Relaxed structures from a DFT study of P at the coincidence interface of Cu(111) with N-terminated wurtzite AlN(000-1)

They can include metastable forms and reference structures, such as a clean host or a free molecule. Learned potentials proposed many of the starting structures, and made any amorphous part.

A periodic cell (Al36Cu88N36), relaxed in r2SCAN with the first 31 atoms held:
160
Lattice="8.849 2.1896 0 -6.3207 6.5687 0 0 0 24.7168" pbc="T T T"
N 1.268 1.197 20.802
N 4.221 1.946 20.802
N 7.165 2.668 20.793
N -0.849 3.388 20.788
N 2.096 4.128 20.802
N 5.052 4.867 20.788
N -2.939 5.585 20.788
N -0.002 6.317 20.793
N 2.95 7.044 20.793
Al 0.83 2.898 21.421
Al 3.788 3.657 21.421
Al -4.21 4.382 21.43
Al 6.73 4.368 21.43
Al -1.256 5.09 21.43
Al 1.677 5.837 21.444
Al -3.354 7.285 21.421
Al -0.411 8.023 21.444
Al 2.526 8.738 21.444
Cu -1.247 3.169 23.728
Cu 5.062 5.321 23.728
Cu -2.551 5.35 23.728
Cu -0.003 0.985 23.821
Cu 6.315 3.136 23.768
Cu 0.018 5.347 23.768
Cu 2.548 5.335 23.821
Cu -5.069 5.356 23.768
Cu -1.281 7.52 23.821
Cu 1.264 7.533 23.75
Cu 2.514 0.971 23.884
Cu 3.793 3.137 23.884
Cu 1.278 3.162 23.884
Cu -3.801 4.655 1.125
Cu -1.268 4.668 1.123
Cu 6.326 4.656 1.123
Cu -0.011 2.474 1.175
Cu 2.526 2.468 1.218
Cu 5.069 2.46 1.188
Cu 7.581 2.463 1.169
Cu 1.262 4.675 1.184
Cu 3.8 4.662 1.171
Cu -5.074 6.84 1.191
Cu -2.532 6.839 1.18
Cu 0.004 6.852 1.165
Cu 2.52 6.853 1.164
Cu -1.277 1.778 3.22
Cu 1.25 1.778 3.24
Cu 3.792 1.776 3.241
Cu 6.316 1.775 3.237
Cu -2.534 3.969 3.194
Cu -0.013 3.972 3.221
Cu 2.521 3.978 3.235
Cu 5.055 3.974 3.22
Cu -3.796 6.153 3.23
Cu -1.267 6.153 3.221
Cu 1.256 6.162 3.233
Cu 3.789 6.165 3.215
Cu 2.518 8.346 3.238
Cu -0.01 1.098 5.298
Cu 2.514 1.096 5.296
Cu -1.273 3.285 5.284
Cu 1.257 3.29 5.291
Cu 3.781 3.287 5.287
Cu 6.311 3.282 5.288
Cu -5.065 5.474 5.299
Cu -2.539 5.469 5.293
Cu -0.01 5.478 5.294
Cu 2.525 5.483 5.29
Cu 5.051 5.476 5.282
Cu -1.28 7.659 5.298
Cu 1.255 7.666 5.299
Cu 5.036 2.602 7.341
Cu -1.274 4.787 7.349
Cu 1.255 4.792 7.34
Cu 6.322 4.775 7.342
Cu 1.258 0.391 7.363
Cu 0.011 2.597 7.355
Cu 2.518 2.592 7.365
Cu 7.585 2.603 7.353
Cu -3.814 4.76 7.364
Cu 3.774 4.777 7.35
Cu -2.565 6.967 7.359
Cu -0.025 6.997 7.352
Cu 2.506 6.973 7.363
Cu -1.212 1.932 9.421
Cu 3.819 1.912 9.438
Cu 6.336 1.996 9.41
Cu -2.499 4.08 9.399
Cu -0.008 4.118 9.406
Cu 2.472 4.082 9.434
Cu 5.041 4.144 9.412
Cu -1.295 6.322 9.405
Cu 1.175 6.317 9.404
Cu 2.498 8.449 9.43
Cu 1.292 1.839 9.455
Cu -3.808 6.197 9.458
Cu 3.701 6.26 9.451
Cu 2.733 1.038 11.433
Cu 1.086 3.261 11.421
Cu 3.773 3.465 11.431
Cu 6.341 3.75 11.436
Cu -1.243 4.943 11.367
Cu 2.194 5.578 11.432
Cu 5.069 5.875 11.414
Cu -0.963 7.775 11.421
Cu -0.086 1.063 11.48
Cu -5.215 5.587 11.512
N 4.632 6.508 13.243
N 2.569 8.696 13.212
N 0.837 2.848 13.3
N 6.728 4.272 13.276
N -1.268 5.022 13.27
N 1.707 5.762 13.297
N -3.375 7.245 13.319
N -0.438 7.94 13.275
N 3.787 3.576 13.36
Al 7.17 2.563 13.822
Al -0.861 3.32 13.822
Al -2.942 5.538 13.821
Al 0.008 6.239 13.807
Al 1.276 1.159 13.895
Al 4.22 1.875 13.895
Al 2.102 4.067 13.895
Al 5.051 4.793 13.878
Al 2.943 6.983 13.875
N 7.173 2.608 15.749
N 0.004 6.266 15.748
N 1.261 1.165 15.793
N 4.218 1.893 15.801
N -0.849 3.343 15.754
N 2.103 4.081 15.8
N 5.056 4.82 15.782
N -2.95 5.545 15.754
N 2.955 7.01 15.773
Al -1.263 5.054 16.345
Al 0.832 2.871 16.378
Al 3.792 3.599 16.381
Al 6.745 4.316 16.355
Al 1.682 5.791 16.368
Al 4.643 6.526 16.372
Al -3.368 7.244 16.375
Al -0.414 7.965 16.362
Al 2.527 8.709 16.381
N 0.839 2.885 18.29
N 3.792 3.619 18.292
N 6.74 4.34 18.271
N -1.261 5.073 18.267
N 1.687 5.809 18.28
N 4.637 6.541 18.279
N -3.369 7.265 18.289
N -0.417 7.992 18.278
N 2.527 8.726 18.286
Al 1.265 1.183 18.886
Al 4.22 1.916 18.881
Al 7.162 2.643 18.882
Al -0.849 3.371 18.872
Al 2.103 4.108 18.883
Al 5.058 4.839 18.873
Al -2.942 5.564 18.875
Al 0 6.291 18.877
Al 2.951 7.025 18.882

A periodic cell (Al36Cu87N36P), relaxed in r2SCAN with the first 31 atoms held:
160
Lattice="8.849 2.1896 0 -6.3207 6.5687 0 0 0 24.7168" pbc="T T T"
N 1.268 1.197 20.802
N 4.221 1.946 20.802
N 7.165 2.668 20.793
N -0.849 3.388 20.788
N 2.096 4.128 20.802
N 5.052 4.867 20.788
N -2.939 5.585 20.788
N -0.002 6.317 20.793
N 2.95 7.044 20.793
Al 0.83 2.898 21.421
Al 3.788 3.657 21.421
Al -4.21 4.382 21.43
Al 6.73 4.368 21.43
Al -1.256 5.09 21.43
Al 1.677 5.837 21.444
Al -3.354 7.285 21.421
Al -0.411 8.023 21.444
Al 2.526 8.738 21.444
Cu -1.247 3.169 23.728
Cu 5.062 5.321 23.728
Cu -2.551 5.35 23.728
Cu -0.003 0.985 23.821
Cu 6.315 3.136 23.768
Cu 0.018 5.347 23.768
Cu 2.548 5.335 23.821
Cu -5.069 5.356 23.768
Cu -1.281 7.52 23.821
Cu 1.264 7.533 23.75
Cu 2.514 0.971 23.884
Cu 3.793 3.137 23.884
Cu 1.278 3.162 23.884
Cu -3.802 4.605 1.124
Cu -1.269 4.619 1.125
Cu 6.327 4.608 1.124
Cu -0.011 2.427 1.173
Cu 2.527 2.421 1.215
Cu 5.07 2.413 1.188
Cu 7.584 2.414 1.169
Cu 1.261 4.627 1.188
Cu 3.8 4.615 1.173
Cu -5.072 6.791 1.187
Cu -2.53 6.789 1.173
Cu 0.004 6.805 1.17
Cu 2.519 6.803 1.169
Cu -1.274 1.689 3.224
Cu 1.252 1.689 3.233
Cu 3.793 1.681 3.233
Cu 6.321 1.691 3.239
Cu -2.533 3.878 3.198
Cu -0.015 3.879 3.223
Cu 2.528 3.886 3.233
Cu 5.059 3.887 3.223
Cu -3.792 6.059 3.222
Cu -1.266 6.062 3.224
Cu 1.255 6.069 3.239
Cu 3.792 6.073 3.224
Cu 2.526 8.252 3.239
Cu -0.004 0.955 5.292
Cu 2.514 0.954 5.282
Cu -1.273 3.149 5.296
Cu 3.792 3.14 5.281
Cu 1.262 3.153 5.281
Cu 6.317 3.155 5.303
Cu -5.054 5.328 5.303
Cu -2.536 5.33 5.296
Cu -0.016 5.331 5.302
Cu 2.52 5.334 5.29
Cu 5.056 5.334 5.297
Cu -1.27 7.527 5.292
Cu 1.259 7.524 5.296
Cu 0.025 2.412 7.333
Cu 2.522 2.412 7.335
Cu 7.592 2.41 7.346
Cu 3.77 4.574 7.335
Cu -2.552 6.819 7.333
Cu -0.011 6.802 7.347
Cu 2.514 6.78 7.348
Cu 5.066 2.428 7.36
Cu -3.798 4.576 7.382
Cu -1.293 4.615 7.381
Cu 1.235 4.608 7.362
Cu 6.337 4.613 7.383
Cu -5.059 6.768 7.361
Cu -1.175 1.632 9.393
Cu 1.296 1.635 9.426
Cu 3.809 1.74 9.426
Cu 6.361 1.732 9.437
Cu -0.06 3.884 9.431
Cu 2.463 3.864 9.427
Cu 5.093 3.907 9.435
Cu -3.785 6.011 9.431
Cu 3.704 6 9.394
Cu 1.189 6.07 9.44
Cu -1.278 6.167 9.392
Cu 2.547 8.182 9.439
P -2.532 3.876 9.587
Cu 0.051 0.8 11.43
Cu 2.668 0.849 11.419
Cu -2.27 2.393 11.399
Cu 1.095 3.074 11.419
Cu 3.807 3.32 11.42
Cu -3.948 4.404 11.399
Cu -1.364 4.845 11.401
Cu 2.371 5.364 11.432
Cu -1.164 7.645 11.431
Cu 1.258 7.519 11.537
N 8.815 2.195 13.235
N 1.716 5.848 13.232
N -0.421 7.979 13.232
N 0.847 2.916 13.325
N 3.795 3.63 13.324
N -4.207 4.379 13.294
N 6.728 4.368 13.294
N -1.259 5.085 13.295
N -3.381 7.287 13.325
Al 7.129 2.666 13.832
Al 0.014 6.283 13.834
Al 2.968 7.072 13.833
Al 1.254 1.208 13.875
Al 4.215 1.925 13.875
Al -0.847 3.383 13.859
Al 2.112 4.131 13.875
Al 5.047 4.862 13.857
Al -2.94 5.587 13.859
N 1.257 1.203 15.783
N 4.218 1.931 15.782
N 7.152 2.659 15.753
N -0.845 3.388 15.777
N 2.107 4.132 15.783
N 5.051 4.859 15.776
N -2.944 5.586 15.777
N 0.01 6.308 15.754
N 2.949 7.056 15.754
Al 0.84 2.911 16.372
Al 3.794 3.639 16.372
Al 6.736 4.364 16.362
Al -1.259 5.095 16.363
Al 1.692 5.836 16.369
Al 4.634 6.564 16.362
Al -3.373 7.285 16.372
Al -0.419 8.007 16.369
Al 2.517 8.75 16.368
N 0.843 2.908 18.286
N 3.791 3.639 18.286
N 6.738 4.365 18.276
N -1.259 5.097 18.276
N 1.688 5.832 18.279
N 4.633 6.564 18.276
N -3.371 7.29 18.286
N -0.42 8.014 18.279
N 2.523 8.749 18.279
Al 1.263 1.203 18.883
Al 4.217 1.937 18.883
Al 7.16 2.665 18.881
Al -0.847 3.392 18.872
Al 2.104 4.128 18.883
Al 5.054 4.861 18.873
Al -2.945 5.585 18.872
Al 0.002 6.313 18.881
Al 2.95 7.048 18.881

A slab (Al36Cu88N36P, net moment 2.8 μB), relaxed in r2SCAN with the first 31 atoms held:
161
Lattice="8.849 2.1896 0 -6.3207 6.5687 0 0 0 35.87" pbc="T T F"
N 1.267 1.196 14.029
N 4.219 1.945 14.029
N 7.164 2.667 14.021
N -0.851 3.387 14.015
N 2.095 4.127 14.029
N 5.051 4.865 14.015
N -2.94 5.584 14.015
N -0.003 6.316 14.021
N 2.949 7.043 14.021
Al 0.829 2.896 14.648
Al 3.787 3.656 14.648
Al -3.355 7.284 14.648
Al -4.211 4.38 14.658
Al 6.729 4.367 14.658
Al -1.257 5.089 14.658
Al 1.676 5.836 14.672
Al -0.412 8.021 14.672
Al 2.525 8.737 14.672
Cu -0.004 0.984 17.049
Cu 6.314 3.134 16.995
Cu -1.249 3.168 16.955
Cu -2.552 5.348 16.955
Cu 0.017 5.346 16.995
Cu 2.546 5.334 17.049
Cu 5.061 5.319 16.955
Cu -5.071 5.355 16.995
Cu -1.282 7.519 17.049
Cu 1.263 7.531 16.978
Cu 2.513 0.97 17.111
Cu 3.792 3.136 17.111
Cu 1.276 3.161 17.111
P 2.527 2.423 5.477
N 2.889 0.959 6.456
N 1.051 2.87 6.469
N 3.624 3.507 6.469
N -1.255 5.118 6.515
N 4.616 6.571 6.515
N 5.878 1.475 6.65
N 6.741 4.367 6.643
N 0.004 0.022 6.651
Al -2.96 5.626 6.839
N 1.681 5.842 6.791
Al -0.767 3.436 6.899
Al 4.968 4.856 6.899
Al -0.066 6.352 7.045
Al 2.989 7.108 7.045
Al 7.175 2.613 7.083
Al 1.204 1.165 7.239
Al 4.285 1.927 7.238
Al 2.098 4.157 7.289
N -0.811 3.376 8.905
N 5.034 4.823 8.905
N -2.961 5.631 8.903
N 7.16 2.672 9.041
N 0.011 6.311 9.022
N 2.939 7.036 9.022
N 1.269 1.214 9.1
N 4.204 1.941 9.1
N 2.106 4.123 9.124
Al -4.198 4.372 9.484
Al 6.737 4.38 9.527
Al -1.28 5.092 9.483
Al 1.679 5.851 9.635
Al -3.367 7.271 9.639
Al -0.407 8.012 9.601
Al 2.515 8.736 9.601
Al 0.819 2.907 9.653
Al 3.811 3.648 9.653
N 0.832 2.909 11.549
N 3.797 3.647 11.548
N 6.735 4.379 11.476
N -1.269 5.089 11.459
N 1.684 5.833 11.541
N 4.643 6.558 11.46
N -3.369 7.283 11.544
N -0.42 8.014 11.525
N 2.525 8.745 11.525
Al 1.259 1.197 12.111
Al 4.222 1.934 12.111
Al 7.159 2.673 12.087
Al -0.862 3.4 12.091
Al 2.102 4.131 12.115
Al 5.063 4.873 12.091
Al -2.943 5.57 12.08
Al -0.012 6.307 12.09
Al 2.962 7.045 12.09
Cu -0.009 2.426 19.12
Cu 5.068 2.409 19.133
Cu 7.581 2.412 19.109
Cu -3.803 4.605 19.062
Cu -1.267 4.618 19.062
Cu 1.264 4.627 19.133
Cu 3.799 4.612 19.121
Cu 6.326 4.604 19.062
Cu -5.075 6.793 19.132
Cu -2.533 6.79 19.121
Cu 0.005 6.802 19.11
Cu 2.52 6.804 19.109
Cu 2.526 2.42 19.164
Cu -2.535 3.874 21.124
Cu -1.278 1.681 21.159
Cu 1.25 1.683 21.188
Cu 3.792 1.68 21.189
Cu 6.319 1.68 21.183
Cu -0.012 3.879 21.163
Cu 2.523 3.882 21.189
Cu 5.056 3.876 21.165
Cu -3.8 6.058 21.164
Cu -1.264 6.059 21.16
Cu 1.259 6.071 21.183
Cu 3.787 6.072 21.16
Cu 2.516 8.252 21.182
Cu -0.018 0.952 23.241
Cu 2.514 0.951 23.239
Cu -1.278 3.143 23.21
Cu 3.789 3.141 23.238
Cu 6.312 3.138 23.24
Cu 1.254 3.15 23.239
Cu -5.071 5.336 23.242
Cu -2.535 5.33 23.211
Cu -0.005 5.337 23.241
Cu 2.522 5.342 23.242
Cu 5.049 5.338 23.21
Cu -1.267 7.516 23.242
Cu 1.255 7.523 23.258
Cu -0.013 2.412 25.276
Cu 2.516 2.409 25.297
Cu 5.053 2.401 25.311
Cu 7.575 2.397 25.326
Cu -3.801 4.602 25.273
Cu -1.275 4.594 25.272
Cu 1.254 4.611 25.313
Cu 3.784 4.599 25.277
Cu 6.304 4.6 25.27
Cu -5.08 6.784 25.314
Cu -2.542 6.784 25.28
Cu -0.004 6.796 25.33
Cu 2.504 6.793 25.328
Cu -1.299 1.677 27.308
Cu 1.234 1.681 27.338
Cu 3.786 1.656 27.339
Cu -2.539 3.863 27.328
Cu -0.015 3.853 27.345
Cu 2.532 3.88 27.338
Cu 5.037 3.875 27.345
Cu -1.267 6.032 27.315
Cu 3.793 6.074 27.311
Cu -3.792 6.055 27.353
Cu 6.302 1.707 27.454
Cu 1.227 6.034 27.458
Cu 2.547 8.235 27.457
Cu 2.438 0.939 29.335
Cu -0.145 1.123 29.326
Cu 3.834 3.079 29.335
Cu 1.279 3.217 29.335
Cu -3.826 4.574 29.308
Cu -1.266 4.61 29.308
Cu 6.329 4.566 29.307
Cu 2.729 5.36 29.328
Cu -1.356 7.316 29.327
Cu 1.25 7.521 29.381

A slab (Al36Cu87N36P, net moment 5.9 μB), relaxed in r2SCAN with the first 31 atoms held:
160
Lattice="8.849 2.1896 0 -6.3207 6.5687 0 0 0 35.87" pbc="T T F"
N 1.267 1.196 14.029
N 4.219 1.945 14.029
N 7.164 2.667 14.021
N -0.851 3.387 14.015
N 2.095 4.127 14.029
N 5.051 4.865 14.015
N -2.94 5.584 14.015
N -0.003 6.316 14.021
N 2.949 7.043 14.021
Al 0.829 2.896 14.648
Al 3.787 3.656 14.648
Al -3.355 7.284 14.648
Al -4.211 4.38 14.658
Al 6.729 4.367 14.658
Al -1.257 5.089 14.658
Al 1.676 5.836 14.672
Al -0.412 8.021 14.672
Al 2.525 8.737 14.672
Cu -0.004 0.984 17.049
Cu 6.314 3.134 16.995
Cu -1.249 3.168 16.955
Cu -2.552 5.348 16.955
Cu 0.017 5.346 16.995
Cu 2.546 5.334 17.049
Cu 5.061 5.319 16.955
Cu -5.071 5.355 16.995
Cu -1.282 7.519 17.049
Cu 1.263 7.531 16.978
Cu 2.513 0.97 17.111
Cu 3.792 3.136 17.111
Cu 1.276 3.161 17.111
N 0.842 2.909 6.502
N 4.634 6.559 6.502
N -0.424 8.018 6.501
N 3.791 3.639 6.729
N 6.74 4.369 6.729
N -1.265 5.098 6.729
N 1.685 5.828 6.728
N -3.372 7.288 6.73
N 2.526 8.749 6.728
Al 1.244 1.284 7.069
Al 4.289 1.914 7.069
Al 7.104 2.61 7.066
Al -0.766 3.373 7.067
Al 2.048 4.07 7.069
Al 5.035 4.933 7.067
Al -3.008 5.529 7.067
Al -0.02 6.393 7.066
Al 3.026 7.024 7.066
N 1.265 1.201 9.017
N 4.208 1.938 9.017
N 7.166 2.669 9.015
N -0.848 3.396 9.016
N 2.109 4.129 9.018
N 5.055 4.851 9.016
N -2.946 5.59 9.016
N 0.001 6.311 9.015
N 2.943 7.047 9.015
Al 0.842 2.908 9.585
Al 3.79 3.639 9.597
Al 6.74 4.368 9.592
Al -1.264 5.098 9.592
Al 1.685 5.829 9.594
Al 4.633 6.56 9.58
Al -3.372 7.289 9.596
Al -0.423 8.018 9.583
Al 2.526 8.748 9.595
N 0.842 2.907 11.512
N 3.789 3.64 11.519
N 6.738 4.367 11.511
N -1.262 5.097 11.511
N 1.685 5.829 11.515
N 4.634 6.562 11.505
N -3.37 7.289 11.519
N -0.423 8.017 11.508
N 2.526 8.749 11.515
Al 1.263 1.203 12.103
Al 4.216 1.938 12.104
Al 7.161 2.665 12.1
Al -0.847 3.392 12.093
Al 2.102 4.127 12.104
Al 5.054 4.86 12.094
Al -2.947 5.584 12.094
Al 0 6.315 12.099
Al 2.949 7.046 12.099
Cu -0.011 2.422 19.12
Cu 5.066 2.409 19.132
Cu 7.579 2.411 19.11
Cu -3.805 4.602 19.065
Cu -1.27 4.617 19.064
Cu 1.261 4.623 19.132
Cu 3.796 4.611 19.122
Cu 6.325 4.604 19.065
Cu -5.075 6.79 19.13
Cu -2.533 6.788 19.12
Cu 0.002 6.8 19.109
Cu 2.518 6.801 19.11
Cu 2.524 2.417 19.159
Cu -2.535 3.874 21.133
Cu -1.278 1.685 21.164
Cu 1.254 1.683 21.188
Cu 3.788 1.683 21.187
Cu 6.317 1.682 21.177
Cu -0.014 3.872 21.164
Cu 2.52 3.877 21.189
Cu 5.052 3.88 21.166
Cu -3.796 6.059 21.163
Cu -1.268 6.058 21.164
Cu 1.256 6.066 21.177
Cu 3.788 6.069 21.165
Cu 2.519 8.252 21.177
Cu 2.516 0.949 23.247
Cu -0.013 0.951 23.234
Cu -1.279 3.14 23.229
Cu 1.253 3.143 23.247
Cu 3.784 3.139 23.245
Cu 6.306 3.143 23.233
Cu -5.062 5.332 23.234
Cu -2.538 5.327 23.228
Cu -0.012 5.325 23.234
Cu 2.518 5.332 23.233
Cu 5.048 5.333 23.228
Cu -1.274 7.519 23.233
Cu 1.254 7.52 23.235
Cu -0.011 2.406 25.29
Cu 2.514 2.405 25.318
Cu 5.051 2.406 25.315
Cu 7.576 2.407 25.285
Cu -3.807 4.595 25.3
Cu -1.277 4.594 25.301
Cu 1.246 4.603 25.316
Cu 3.776 4.593 25.289
Cu 6.307 4.595 25.3
Cu -5.076 6.777 25.315
Cu -2.543 6.786 25.291
Cu -0.019 6.788 25.287
Cu 2.514 6.78 25.285
Cu -1.275 1.677 27.337
Cu 3.781 6.045 27.335
Cu -1.283 6.051 27.337
Cu 1.24 1.642 27.362
Cu 3.809 1.678 27.362
Cu 6.334 1.71 27.364
Cu -2.541 3.861 27.359
Cu -0.016 3.875 27.375
Cu 2.493 3.884 27.362
Cu 5.055 3.857 27.374
Cu -3.819 6.04 27.376
Cu 1.203 6.058 27.364
Cu 2.531 8.197 27.366
Cu -1.295 3.102 29.334
Cu -2.505 5.322 29.333
Cu 5.024 5.352 29.331
P 1.246 7.51 29.276
Cu -0.074 0.83 29.356
Cu 2.616 0.961 29.362
Cu 1.216 3.031 29.361
Cu 3.709 3.211 29.361
Cu 2.447 5.429 29.353
Cu -1.154 7.518 29.355

A slab (Al36Cu87N36P, net moment 5.9 μB), relaxed in r2SCAN with the first 31 atoms held:
160
Lattice="8.849 2.1896 0 -6.3207 6.5687 0 0 0 35.87" pbc="T T F"
N 1.267 1.196 14.029
N 4.219 1.945 14.029
N 7.164 2.667 14.021
N -0.851 3.387 14.015
N 2.095 4.127 14.029
N 5.051 4.865 14.015
N -2.94 5.584 14.015
N -0.003 6.316 14.021
N 2.949 7.043 14.021
Al 0.829 2.896 14.648
Al 3.787 3.656 14.648
Al -3.355 7.284 14.648
Al -4.211 4.38 14.658
Al 6.729 4.367 14.658
Al -1.257 5.089 14.658
Al 1.676 5.836 14.672
Al -0.412 8.021 14.672
Al 2.525 8.737 14.672
Cu -0.004 0.984 17.049
Cu 6.314 3.134 16.995
Cu -1.249 3.168 16.955
Cu -2.552 5.348 16.955
Cu 0.017 5.346 16.995
Cu 2.546 5.334 17.049
Cu 5.061 5.319 16.955
Cu -5.071 5.355 16.995
Cu -1.282 7.519 17.049
Cu 1.263 7.531 16.978
Cu 2.513 0.97 17.111
Cu 3.792 3.136 17.111
Cu 1.276 3.161 17.111
N 0.842 2.909 6.502
N 4.634 6.559 6.502
N -0.423 8.018 6.501
N 3.791 3.639 6.729
N 6.741 4.369 6.729
N -1.265 5.098 6.729
N 1.684 5.828 6.728
N -3.372 7.289 6.729
N 2.527 8.748 6.728
Al 1.244 1.284 7.069
Al 4.29 1.914 7.068
Al 7.104 2.61 7.066
Al -0.767 3.373 7.067
Al 2.048 4.07 7.069
Al 5.036 4.933 7.067
Al -3.008 5.53 7.067
Al -0.02 6.393 7.066
Al 3.025 7.023 7.066
N 1.265 1.201 9.017
N 4.208 1.938 9.017
N 7.166 2.669 9.015
N -0.848 3.396 9.016
N 2.109 4.129 9.017
N 5.055 4.851 9.016
N -2.947 5.59 9.016
N 0.001 6.311 9.015
N 2.943 7.047 9.014
Al 0.842 2.908 9.585
Al 3.79 3.639 9.596
Al 6.74 4.368 9.592
Al -1.264 5.098 9.592
Al 1.685 5.829 9.594
Al 4.634 6.56 9.58
Al -3.372 7.289 9.596
Al -0.423 8.018 9.583
Al 2.527 8.748 9.594
N 0.842 2.907 11.512
N 3.789 3.64 11.519
N 6.738 4.367 11.511
N -1.262 5.097 11.511
N 1.685 5.829 11.515
N 4.634 6.562 11.505
N -3.37 7.29 11.519
N -0.423 8.017 11.508
N 2.526 8.749 11.515
Al 1.263 1.203 12.104
Al 4.216 1.938 12.104
Al 7.161 2.665 12.099
Al -0.847 3.392 12.094
Al 2.102 4.127 12.104
Al 5.054 4.86 12.094
Al -2.947 5.584 12.094
Al 0 6.315 12.099
Al 2.949 7.046 12.099
Cu -0.005 2.422 19.122
Cu 5.071 2.403 19.132
Cu 7.582 2.409 19.108
Cu -3.802 4.599 19.064
Cu -1.267 4.613 19.066
Cu 1.264 4.622 19.133
Cu 3.799 4.608 19.12
Cu 6.328 4.601 19.062
Cu -5.075 6.787 19.134
Cu -2.531 6.784 19.118
Cu 0.006 6.796 19.11
Cu 2.521 6.799 19.111
Cu 2.529 2.415 19.162
Cu -2.529 3.868 21.132
Cu -1.27 1.681 21.158
Cu 1.262 1.676 21.19
Cu 3.801 1.673 21.185
Cu 6.327 1.673 21.183
Cu -0.007 3.871 21.168
Cu 2.525 3.877 21.185
Cu 5.06 3.87 21.159
Cu -3.792 6.051 21.163
Cu -1.257 6.052 21.159
Cu 1.264 6.063 21.187
Cu 3.792 6.064 21.161
Cu 2.518 8.248 21.182
Cu -0.006 0.947 23.24
Cu 2.539 0.93 23.244
Cu -1.268 3.132 23.23
Cu 1.259 3.131 23.244
Cu 3.791 3.131 23.226
Cu 6.321 3.133 23.226
Cu -5.064 5.323 23.227
Cu -2.524 5.313 23.219
Cu 0.003 5.32 23.248
Cu 2.531 5.325 23.243
Cu 5.058 5.317 23.214
Cu -1.257 7.502 23.242
Cu 1.261 7.51 23.263
Cu -0.009 2.407 25.312
Cu 2.534 2.385 25.293
Cu 5.061 2.415 25.277
Cu 7.581 2.408 25.307
Cu -3.815 4.575 25.258
Cu -1.258 4.578 25.296
Cu 1.278 4.576 25.311
Cu 3.795 4.582 25.286
Cu 6.326 4.587 25.293
Cu -5.063 6.779 25.284
Cu -2.505 6.753 25.309
Cu -0.004 6.782 25.335
Cu 2.51 6.772 25.314
Cu 1.256 1.689 27.335
Cu 3.809 1.671 27.318
Cu -2.521 3.834 27.337
Cu 2.535 3.866 27.345
Cu -3.817 6.063 27.301
Cu 3.782 6.052 27.324
Cu 2.518 8.239 27.344
Cu -1.269 1.689 27.418
Cu 6.346 1.73 27.389
Cu 5.09 3.856 27.356
P -1.192 5.922 27.385
Cu 1.205 6.034 27.431
Cu -0.021 3.851 27.459
Cu 0.11 0.919 29.335
Cu 3.855 3.1 29.349
Cu -2.573 5.337 29.271
Cu 5.026 5.345 29.314
Cu -1.247 7.444 29.264
Cu 2.575 0.929 29.414
Cu 1.389 3.082 29.35
Cu -5.04 5.309 29.397
Cu 2.567 5.302 29.368
Cu 1.322 7.548 29.369
